First-principles data

WTaMo4 (Cmmm)
functional: DFT (LDA)
formation enthalpy: -0.1 eV/atom

AlZrSiN (P63mc)
functional: PBEsol+SOC
remark: doubtful: it includes the strain energy of another functional's geometry
formation enthalpy: -0.4 eV/atom

Cu2ZnGeSeS3 (Cm)
functional: r2SCAN+rVV10
formation enthalpy: -0.6 eV/atom

HfZr3Pt2 (P4mm)
functional: r2SCAN+rVV10
formation enthalpy: -0.8 eV/atom

Y2AgP2O (C2/m)
functional: DFT-PBEsol
formation enthalpy: -1.7 eV/atom

Re3S4SeTe (Cm)
functional: vdW-DF
remark: doubtful: it includes the strain energy of another functional's geometry
formation enthalpy: -0.2 eV/atom

CaCuAl (I4/mmm)
functional: AM05
remark: doubtful: it includes the strain energy of another functional's geometry
formation enthalpy: -0.2 eV/atom

Zr3TiBi2P2 (P3m1)
functional: DFT-r2SCAN
formation enthalpy: -1.1 eV/atom